DFT results

the transition state of the gas-phase reaction WCl5 + SiH(NH2)3 → WHCl4 + SiCl(NH2)3, doublet path; second reactant: a molecular model of a hydride on nitride; surface modeled: silicon nitride
functional: ωB97X-D3(BJ)
remark: another of the model's groups binds in the highest saddle, which may lie too low
Si-Cl distance (forming bond): 2.40 Å
Si-Cl Mayer bond order (forming bond): 0.59